When wurtzite ZnO with Mg on 50% of the cation sites (stress-free, one quasi-random Zn24Mg24O48 cell) is calculated with LDA (remark: not checked against measurements), the unit-cell edge length a is 3.215 Å and the unit-cell parameter c is 5.093 Å.